When double perovskite YNaCs2Cl6 is calculated with r2SCAN, the ρ_calc is 3.17 g cm⁻³, the decomposition energy ΔEd (compound minus competing phases) is -27 meV per atom and the atomization energy per atom is 3.90 eV atom⁻¹.
We ran r2SCAN on TlCu2YP2 in P-3m1, no. 164 and found that its ρ_calc is 6.79 g cm⁻³, its decomposition energy ΔEd (compound minus competing phases) is 26 meV per atom, its atomization energy per atom is 4.13 eV atom⁻¹ and its total density of states (TDOS) at EF is 0.17 per eV per atom.
When NiLaGe in P4/nmm, no. 129 is calculated with r2SCAN+rVV10, the ρ_calc is 7.26 g cm⁻³, the decomposition energy ΔEd (compound minus competing phases) is 47 meV per atom, the atomization energy per atom is 5.12 eV atom⁻¹ and the total density of states (TDOS) at EF is 0.77 per eV per atom.
We ran r2SCAN on ZnRu2Si2 in I4/mmm, no. 139 and found that its ρ_calc is 8.28 g cm⁻³, its decomposition energy ΔEd (compound minus competing phases) is -10 meV per atom, its atomization energy per atom is 5.23 eV atom⁻¹ and its total density of states (TDOS) at EF is 0.23 per eV per atom.